Calculated properties

Crystal	Space group	System	Method	Result
Mo₂TiWS₈	Pm, #6	-	PBE+D3(BJ)	mean density of states in a window of roughly ±0.4 eV centred on E_F 0.410 states/eV per atom
AuCuSn8	C222	+2% uniaxial strain along [100]	MACE-MPA-0 (machine-learned potential)	atomic volume 25.6 Å3/atom